DFT results

## orthorhombic PdAg2Se [#63], -2.25% (001) biaxial strain, out-of-plane dimension fixed
DFT (r2SCAN) results
average nearest-neighbor distance: 2.518 Å
shortest Pd–neighbor distance in the first coordination shell: 2.422 Å
largest Pd–ligand distance in the first coordination shell: 2.422 Å

## trigonal In3As2Sb [#164], uniaxial strain ∥ [0001]: +2.4%, transverse dimensions constant
DFT (r2SCAN) results
average nearest-neighbor distance: 2.877 Å
shortest Sb–neighbor distance in the first coordination shell: 3.128 Å
largest Sb–ligand distance in the first coordination shell: 3.128 Å

## Al2GaP2As [I4mm], +1.5% biaxial strain in the (110) plane, other dimensions held
DFT (r2SCAN) results
average nearest-neighbor distance: 2.557 Å
shortest P–neighbor distance in the first coordination shell: 2.535 Å
largest P–ligand distance in the first coordination shell: 2.610 Å

## Heusler TiCo2Al [#225], uniaxial strain ∥ [001]: +3%, transverse dimensions constant
DFT (PBEsol) results
average nearest-neighbor distance: 2.519 Å
shortest Ti–neighbor distance in the first coordination shell: 2.519 Å
largest Ti–ligand distance in the first coordination shell: 2.519 Å

## trigonal Y2Au4In3 [#164], at the lattice parameters of Y2Ni4In3
DFT (PBEsol) results
average nearest-neighbor distance: 2.751 Å
average distance from the Au site to its first coordination shell: 2.879 Å

## rhombohedral PdPt2Si4 [#166], -2.4% (0001) biaxial strain, out-of-plane dimension fixed
DFT (r2SCAN) results
average nearest-neighbor distance: 2.443 Å
shortest Si–neighbor distance in the first coordination shell: 2.373 Å
largest Si–ligand distance in the first coordination shell: 2.627 Å

## hexagonal HfN [#194], uniaxial strain ∥ [0001]: -2.25%, transverse dimensions constant
DFT (r2SCAN) results
average nearest-neighbor distance: 2.248 Å
shortest Hf–neighbor distance in the first coordination shell: 2.248 Å
largest Hf–ligand distance in the first coordination shell: 2.248 Å

## In2PAs [Pm], +2.4% biaxial strain in the (001) plane, other dimensions held
DFT (r2SCAN) results
average nearest-neighbor distance: 2.611 Å
shortest P–neighbor distance in the first coordination shell: 2.586 Å
largest P–ligand distance in the first coordination shell: 2.623 Å

## hexagonal Ta6FeP2 [#189], +2.25% shear deformation between [1-100] and [11-20]
DFT (r2SCAN) results
average nearest-neighbor distance: 2.550 Å
shortest Fe–neighbor distance in the first coordination shell: 2.425 Å
largest Fe–ligand distance in the first coordination shell: 2.446 Å

## monoclinic AgSeO3 [#11], at the lattice parameters of AgTeO3
DFT (PBEsol) results
average nearest-neighbor distance: 1.897 Å
average distance from the Se site to its first coordination shell: 1.863 Å

## monoclinic ordered MoS0.5Se1.5 [#6], at the lattice parameters of Hf2SSe3
r2SCAN+rVV10 results
average nearest-neighbor distance: 2.518 Å
average distance from the Mo site to its 6 nearest neighbors: 2.619 Å

## defect chalcopyrite HgGa2Se4 [I-4], +3% uniaxial strain along [001], other dimensions held
DFT (r2SCAN) results
average nearest-neighbor distance: 2.473 Å
shortest Hg–neighbor distance in the first coordination shell: 2.691 Å
largest Hg–ligand distance in the first coordination shell: 2.691 Å

## TlPrS2 [R-3m], on the lattice of KPrS2
DFT (PBEsol) results
average nearest-neighbor distance: 2.903 Å
average distance from the Tl site to its 6 nearest neighbors: 3.204 Å

## orthorhombic tridymite (SiO2) [#20], +2.4% (010) biaxial strain, out-of-plane dimension fixed
hybrid DFT (HSE06) results
average nearest-neighbor distance: 1.606 Å
shortest Si–neighbor distance in the first coordination shell: 1.604 Å
largest Si–ligand distance in the first coordination shell: 1.609 Å

## trigonal Bi4P2Se3 [#164], at the lattice parameters of Bi4As2Se3
HSE06+D3 results
average nearest-neighbor distance: 2.857 Å
average distance from the P site to its 6 nearest neighbors: 2.934 Å

## hexagonal Mg3La3NiPd2 [#189], +2% (10-10) biaxial strain, out-of-plane dimension fixed
DFT (r2SCAN) results
average nearest-neighbor distance: 2.951 Å
shortest La–neighbor distance in the first coordination shell: 3.136 Å
largest La–ligand distance in the first coordination shell: 3.505 Å

## monoclinic IrMn3Ag2 [#6], -3% (001) biaxial strain, out-of-plane dimension fixed
DFT (PBEsol) results
average nearest-neighbor distance: 2.582 Å
shortest Ir–neighbor distance in the first coordination shell: 2.554 Å
largest Ir–ligand distance in the first coordination shell: 2.874 Å

## monoclinic Nb2TaV2Al [#12], +4.5% shear deformation between [001] and [010]
DFT (r2SCAN) results
average nearest-neighbor distance: 2.639 Å
shortest Ta–neighbor distance in the first coordination shell: 2.507 Å
largest Ta–ligand distance in the first coordination shell: 3.078 Å

## orthorhombic ordered NiAl0.5In0.5 [#51], +2.4% shear deformation between [010] and [100]
DFT (r2SCAN) results
average nearest-neighbor distance: 2.463 Å
shortest Al–neighbor distance in the first coordination shell: 2.397 Å
largest Al–ligand distance in the first coordination shell: 2.945 Å

## CH7N7O4 [Pc], +3.6% biaxial strain in the (001) plane, other dimensions held
r2SCAN+D3(BJ) results
average nearest-neighbor distance: 1.117 Å
shortest H–neighbor distance in the first coordination shell: 1.007 Å
largest H–ligand distance in the first coordination shell: 1.017 Å

## orthorhombic LaInHgS3 [#63], uniaxial strain ∥ [100]: +1%, transverse dimensions constant
DFT (r2SCAN) results
average nearest-neighbor distance: 2.595 Å
shortest In–neighbor distance in the first coordination shell: 2.787 Å
largest In–ligand distance in the first coordination shell: 3.280 Å

## monoclinic ordered Sn0.25Ge0.75Se0.75Te0.25 [#6], +2.25% shear deformation between [010] and [100]
r2SCAN+rVV10 results
average nearest-neighbor distance: 2.619 Å
shortest Sn–neighbor distance in the first coordination shell: 2.783 Å
largest Sn–ligand distance in the first coordination shell: 2.914 Å

## monoclinic Ca8Ni3Pt [#6], uniaxial strain ∥ [001]: -2.4%, transverse dimensions constant
DFT (r2SCAN) results
average nearest-neighbor distance: 2.740 Å
shortest Ni–neighbor distance in the first coordination shell: 2.353 Å
largest Ni–ligand distance in the first coordination shell: 2.539 Å

## rhombohedral Ta3Ti5 [#155], at the lattice parameters of Ta3W5
DFT (r2SCAN) results
average nearest-neighbor distance: 2.634 Å
average distance from the Ti site to its first coordination shell: 2.951 Å

## trigonal LiGaSTe [#156]
r2SCAN+D3(BJ) results
remark: doubtful
average nearest-neighbor distance: 2.530 Å
lattice parameter c: 16.70 Å

## rhombohedral KRhSe2 [#166], uniaxial strain ∥ [0001]: +2%, transverse dimensions constant
hybrid DFT (HSE06) results
average nearest-neighbor distance: 2.715 Å
shortest Se–neighbor distance in the first coordination shell: 2.523 Å
largest Se–ligand distance in the first coordination shell: 2.523 Å

## Sn2Se3 [C2/c], on the lattice of Pb2Se3
DFT (PBEsol) results
average nearest-neighbor distance: 2.670 Å
average distance from the Sn site to its 6 nearest neighbors: 3.050 Å

## tetragonal Gd2MoO2 [#139], at the lattice parameters of Gd2BiO2
DFT (PBEsol) results
average nearest-neighbor distance: 2.510 Å
average distance from the Mo site to its 20 nearest neighbors: 3.737 Å

## hexagonal HCoOCl [#186], ↑↓↑↓ spin order
DFT (PBEsol) results
average nearest-neighbor distance: 1.618 Å

## monoclinic InB5N3P3 [#8], at the lattice parameters of GaB5N3P3
DFT (r2SCAN) results
average nearest-neighbor distance: 1.685 Å
average distance from the In site to its 5 nearest neighbors: 2.367 Å

## AlGa2N3 [Cmc21], on the lattice of AlIn2N3
DFT (PBEsol) results
average nearest-neighbor distance: 2.040 Å
average distance from the Ga site to its 4 nearest neighbors: 2.089 Å

## Ru7Mo3 [P-6m2], on the lattice of Ru7Co3
DFT (PBEsol) results
average nearest-neighbor distance: 2.549 Å
average distance from the Mo site to its 12 nearest neighbors: 2.616 Å